Simulation summary

Q: What does r2SCAN+U give for CuVO3 (P-1)?
A: The bulk modulus is 39 GPa.

Task: estimate the r2SCAN result for a (11-2)-oriented surface of Fe7Ge3 (C2/m).
Answer: work function 4.6 eV

Task: estimate the r2SCAN with independent particles and HSE06's gap, at long wavelengths result for Tl3SbBr6 (P21/c).
Answer: long-wave birefringence by independent particles 0.094 and long-wave refractive index by independent particles 2.29

Task: estimate the r2SCAN+rVV10 result for Sc7Ga2Te2 (C2/m) (remark: the magnetic order is undecided).
Answer: largest atomic moment 0.27 μB, magnetisation 0.12 T, size of the spin polarisation at Fermi level 18 % and lead of parallel spins over the best other order 0.0 meV per magnetic atom

Task: estimate the DD-RSH-CAM result for tetragonal silicon disulfide.
Answer: computed excess of the least direct gap over the band gap by DD-RSH-CAM 0.14 eV

Task: estimate the r2SCAN result for YMn2O6 (P-31m).
Answer: net moment 0.6 μB/atom

Task: estimate the r2SCAN result for RhPb2 (I4/mcm).
Answer: bulk modulus 92 GPa

Q: What does r2SCAN+rVV10 give for Ba4Sb2O (I4mm)?
A: The lattice thermal conductivity along a at 300 K by the Boltzmann equation in r2SCAN is 1.43 W/(m K), the lattice thermal conductivity along b at 300 K by the Boltzmann equation in r2SCAN is 1.43 W/(m K), the lattice thermal conductivity along c at 300 K by the Boltzmann equation in r2SCAN is 1.04 W/(m K), the free path beyond which half of the heat is carried at 300 K by the Boltzmann equation in r2SCAN is 19.9 nm, the mean lattice thermal conductivity with one isotope of each element at 300 K by the Boltzmann equation in r2SCAN is 1.30 W/(m K) and the share of the heat-carrying phonons' scattering that is by four-phonon collisions at 300 K by the Boltzmann equation in r2SCAN is 8.5 %.

Q: What does r2SCAN+rVV10 give for Zr3TiO8 (Fmm2)?
A: The net moment is 0.0 μB/atom.

Q: What does HSE06, on the structure from r2SCAN+U give for Na2CoGeO4 (Pc)?
A: The electronic permittivity is 2.81.

Task: estimate the r2SCAN, for one domain at 0 K result for AgAlSiO4 (R3c).
Answer: size of the longitudinal piezoelectric coefficient d along c 4.4 pC/N

Q: What does r2SCAN with the gap of HSE06, with independent particles give for Tl2TiO3 (Pnma)?
A: The film's extinction coefficient k at 365 nm is 0.02 and the film's refractive index n at 365 nm is 2.78.

Q: What does r2SCAN give for TiMoN2 (Pmmn) (remark: without scattering by electrons; metallic, and in good metals electrons carry most of the heat; the lattice part leaves out scattering by electrons, so may be too high)?
A: The electronic thermal conductivity by Wiedemann Franz at 300 K is 28.00 W/(m K), the lattice thermal conductivity along a at 300 K by the Boltzmann equation in r2SCAN is 65.85 W/(m K), the lattice thermal conductivity along b at 300 K by the Boltzmann equation in r2SCAN is 54.21 W/(m K), the lattice thermal conductivity along c at 300 K by the Boltzmann equation in r2SCAN is 42.64 W/(m K), the mean lattice thermal conductivity with one isotope of each element at 300 K by the Boltzmann equation in r2SCAN is 65.73 W/(m K) and the lattice thermal conductivity in its best direction at 300 K by the Boltzmann equation in r2SCAN is 65.85 W/(m K).

Q: What does r2SCAN give for Mg5SeS4 (R-3m)?
A: The shear modulus is 55 GPa and the Young's modulus is 133 GPa.

Q: What does HSE06 give for Ba3Co(CN)3 (P63/m)?
A: The computed least direct gap is 1.75 eV.

Q: What does r2SCAN give for Bi2MnScO6 (C2/c)?
A: The energy of formation is -2.1 eV/atom.

Task: estimate the r2SCAN result for CaNiGa4 (Cmcm).
Answer: spin polarisation of the current, negative for the minority spin 0.00 %, lowest plasma frequency of any direction 4.11 eV, highest plasma frequency of any direction 6.45 eV, resistivity times mean free path 14.0 10⁻¹⁶ Ω m², resistivity times mean free path, along the best axis 10.3 10⁻¹⁶ Ω m² and resistivity times mean free path, along the worst axis 21.3 10⁻¹⁶ Ω m²

Task: estimate the r2SCANh result for InAl7N8 (Cm).
Answer: computed band gap with spin-orbit coupling 4.54 eV, density 3.95 g/cm³ and energy above competing phases 46 meV/atom

Q: What does HSE06 with spin-orbit coupling where it matters, at 300 K give for thortveitite-type indium germanate (C2/m)?
A: The density-of-states mass of the electrons in HSE06 is 0.28 mₑ.

Task: estimate the r2SCAN result for As4Se5 (P21).
Answer: shear modulus 3 GPa and Young's modulus 8 GPa

Task: estimate the r2SCAN result for a (10-11)-oriented surface of BaMn2Bi2 (P-3m1).
Answer: surface energy 0.3 J/m2

Q: What does r2SCAN+rVV10, for the best-conducting or the mean polarisation give for Hf3AlN (Cmcm) (remark: above a zero of ε1 at 1.67 eV that is too damped to count)?
A: The energy of the lowest plasmon for the best-conducting or the mean polarisation is 16.49 eV.

Q: What does HSE06 give for K4(C4H4O6)2·H2O (C2)?
A: The computed band gap is 6.3 eV.

Task: estimate the HSE06+D3 result for tetraphosphorus triselenide (P4Se3) (Pnma).
Answer: highest vibration at Γ, without the longitudinal shift, in HSE06 518 cm⁻¹, scattering efficiency of the strongest Raman line above 50 cm⁻¹ in HSE06 5712.6 10⁻⁹ per cm and steradian, share of the strongest Raman line in the spectrum's area, in HSE06 41 %, scattering efficiency of all the Raman lines above 50 cm⁻¹, longitudinal ones aside, in HSE06 13835.9 10⁻⁹ per cm and steradian and frequency of the strongest Raman line in HSE06 371 cm⁻¹